DFT results

| Formula | Case | Functional | Remark | Result |
|---|---|---|---|---|
| InAlP2 (P-4m2) with C on 6.25% of the Al sites (6.8×10²⁰ cm⁻³) | ordered alloy, periodic array of neutral dopants, at the undoped r2SCAN lattice, site symmetry m, no spin-orbit coupling | LAK on r²SCAN geometries | not checked against measurements; another form is close in energy, and other methods may prefer it | theoretical average energy of the lowest majority-spin dopant band in the gap above the VB edge 0.41 eV; theoretical lowest majority-spin in-gap impurity band, lower edge relative to the valence band maximum 0.30 eV; theoretical majority-spin lowest impurity band in the gap, top above the valence band maximum 0.49 eV; fractional occupation of the lowest-energy majority-spin impurity band in the gap 100 %; C-projected weight of the lowest spin-majority gap impurity band 31 %; localisation on the atoms neighbouring C of the lowest majority-spin in-gap impurity band 26 % |
| MgZnO₂ (Pmc21) with 6.25% of the Zn sites occupied by W (1.3×10²¹ cm⁻³) | ordered alloy, periodic array of neutral dopants, at the undoped r2SCAN lattice, site symmetry 1, no spin-orbit coupling | TASK on r²SCAN geometries | not checked against measurements; another form is close in energy, and other methods may prefer it | theoretical average energy of the lowest majority-spin dopant band in the gap above the VB edge 1.96 eV; theoretical lowest majority-spin in-gap impurity band, lower edge relative to the valence band maximum 1.82 eV; theoretical majority-spin lowest impurity band in the gap, top above the valence band maximum 2.08 eV; fractional occupation of the lowest-energy majority-spin impurity band in the gap 100 %; W-projected weight of the lowest spin-majority gap impurity band 55 %; localisation on the atoms neighbouring W of the lowest majority-spin in-gap impurity band 20 % |
| MgZnO₂ (Pmc21) with 12.5% of the Mg sites occupied by W (2.6×10²¹ cm⁻³) | ordered alloy, periodic array of neutral dopants, at the undoped r2SCAN lattice, no spin-orbit coupling | HSE06 on r²SCAN geometries | not checked against measurements; the host is distorted throughout the cell | theoretical average energy of the lowest majority-spin dopant band in the gap above the VB edge 2.22 eV; theoretical lowest majority-spin in-gap impurity band, lower edge relative to the valence band maximum 1.85 eV; theoretical majority-spin lowest impurity band in the gap, top above the valence band maximum 2.32 eV; fractional occupation of the lowest-energy majority-spin impurity band in the gap 100 %; W-projected weight of the lowest spin-majority gap impurity band 28 %; localisation on the atoms neighbouring W of the lowest majority-spin in-gap impurity band 18 % |
| Zn-substituted 3C-SiC (F-43m) at a doping level of 1.5×10²¹ atoms/cm³ (3.12% of C lattice positions) | periodic array of neutral dopants, at the undoped r2SCAN lattice, no spin-orbit coupling | r2SCAN meta-GGA | not checked against measurements; the valence band edge is ill-defined | theoretical average energy of the lowest majority-spin dopant band in the gap above the VB edge 0.95 eV; theoretical lowest majority-spin in-gap impurity band, lower edge relative to the valence band maximum 0.80 eV; theoretical majority-spin lowest impurity band in the gap, top above the valence band maximum 1.43 eV; fractional occupation of the lowest-energy majority-spin impurity band in the gap 100 %; Zn-projected weight of the lowest spin-majority gap impurity band 28 %; localisation on the atoms neighbouring Zn of the lowest majority-spin in-gap impurity band 29 % |